Compound & Case & Method & Remark & Ionization energy [eV] \\
\hline
Sb2 Se2 Te1 & two-dimensional crystal, two layers, turned 180°, Se over Se & r²SCAN+D4 & doubtful & 4.55 \\
S2 W1 & two-dimensional crystal, two layers, turned 180°, S over S & r2SCAN & - & 5.69 \\
GeSb2Te4 & sheet & PBE & doubtful & 4.55 \\
Mo1 Te2 & two-dimensional crystal & vdW-DF-cx & - & 5.00 \\
InGaTe2 & sheet & MS2 & doubtful & 5.56 \\
C1 S1 Si1 Sn1 & two-dimensional crystal & LDA & doubtful & 4.36 \\
Ga1 In1 S1 Se1 & two-dimensional crystal & HSE06@PBE & - & 6.34 \\
In1 S1 & two-dimensional crystal, two layers, parallel, S over In & PBE+D3(BJ) & - & 6.09 \\
ordered GaTe$_{0.5}$Se$_{0.5}$ & two-dimensional crystal & HSE06@PBE & doubtful & 5.43 \\
Pt1 Se2 & two-dimensional crystal, two layers, parallel, Se over a deeper Se & PBE+rVV10L & - & 4.84 \\
HfSe2 & sheet & revTPSS & - & 5.58 \\
SnBiSbS4 & sheet, two layers, turned 180°, S over S & PBE & doubtful & 5.77 \\